Calculated properties

Formula, Space group, System, Functional, Remark, Result
hexagonal ruthenium, P63/mmc, Si_Ru at the (10-12) CTB, DFT (r2SCAN), -, "Bader charge of Si on the tighter site in the fault plane 0.50 e; dNN(Si), tighter site in the fault plane 2.5 Å; QTAIM charge of Si at a site remote from the fault 0.34 e; dNN(Si) far from the fault 2.634 Å; V_rel (far from the fault) -1.0 Å³"
amorphous SiO2 surface bearing 4.1 OH groups per nm², -, "reaction O-H* + Ru(EtCp)(dmpd) → O-Ru(EtCp)* + Hdmpd (Ru(EtCp)(dmpd) = (2,4-dimethylpentadienyl)(ethylcyclopentadienyl)ruthenium) at a full inhibitor layer of butylphosphonic acid (bound by BuPO3H2 + OH* → PC4H10O3* + H2O; 3.4 per nm²), 1.45 nm² surface unit cell, gas-phase pressure of 10 Pa", transition-state theory on r²SCAN+rVV10, "not checked against measurements; from a constrained structure, not a true saddle; one patch of a glass that a learned potential made; the final products' energy is unknown; the slab has a lower form; with estimated vibrations", "log10 of net reaction events per site per second at 150 °C, disregarding competing reactions -35.6; log10 of net reaction events per site per second at 250 °C, disregarding competing reactions -29.2; log10 of net reaction events per site per second at 350 °C, disregarding competing reactions -24.7"
Rh(CH2CHCH2)3* + O* → Rh(CH2CHCH2)2(CH2CHCH)* + OH* on Rh(111) (5.1 O/nm² precoverage), -, surface cell area 1.57 nm², rev-vdW-DF2, this method missed its lab check on clean surfaces' barriers, Ea relative to separately adsorbed reactants 0.69 eV
the second transition state in the aqueous cleavage of the Si-N bond of SiF2-NH in the ring SiF2NH(SiH2NH)2 (a cluster model of silicon nitride) by HF2⁻, -, "3 further explicit waters, etchant at 1 mol/L, associative path; at this point: Si-O forms and H transfer", ωB97M-V/SMD//B3LYP-D4, -, Wiberg bond order between the central Si and the leaving N 0.61; intrinsic atomic orbital (IAO) charge on the Si center 1.90 e; q_IAO(leaving N) -1.12 e; Wiberg bond order of the Si–O bond being formed 0.12
gas-phase reaction Li(NMe2) → Li + NMe2, -, -, a collision-limit estimate on ωB97M(2)//PBE0-D3(BJ), not checked against measurements, "maximum possible log10 k∞ at 200 °C, k∞ in s⁻¹ -9.5; maximum possible log10 k∞ at 300 °C, k∞ in s⁻¹ -4.9; maximum possible log10 k∞ at 400 °C, k∞ in s⁻¹ -1.8"
clean Mo(110), -, "inhibitor layer of benzenethiol (bound by PhSH → C6H5* + S* + ½ H2), 1.54 nm² supercell", optB88-vdW//r²SCAN+rVV10, r2SCAN+rVV10 missed its lab check on layers' densities and losses; the first product reacted further; this form may be reached only by further steps, mean reaction energy of the molecules added between 0 and 0.7 per nm² -5.14 eV; mean reaction energy of the molecules added between 0.7 and 1.3 per nm² -5.10 eV; mean reaction energy of the molecules added between 1.3 and 2 per nm² -4.17 eV; mean reaction energy of the molecules added between 2 and 2.6 per nm² -2.96 eV
H interstitial near the Al2O3/Al0.25Ga0.75N(0001) interface, -, "1.4 Å into the amorphous Al2O3 from interface 1, the Ga face, (0001), of Al0.25Ga0.75N against Al2O3, bonded to 1 H at charge +1, bonded to 1 Al + 1 Ga at charge -1", DFT (r2SCAN), one site in one model; the defect moves or rebonds away from this site; its depth differs with its charge; the same calculation in HSE06 missed its lab check, defect transition level (+1/-1) above EV of Al0.25Ga0.75N 2.31 eV
tetragonal ditungsten nitride, I41/amd, "random substitution of nitrogen by oxygen, 3.1 defects per 100 lattice sites, i.e. 9% of the N sublattice", DFT (PBEsol), -, shortest O–O distance 3.18 Å; smallest separation between any oxygen atom and its nearest nitrogen neighbour 2.70 Å; smallest separation between any oxygen atom and its nearest tungsten neighbour 2.08 Å; shortest N–N distance 2.77 Å; smallest separation between any nitrogen atom and its nearest tungsten neighbour 2.00 Å; shortest W–W distance 2.65 Å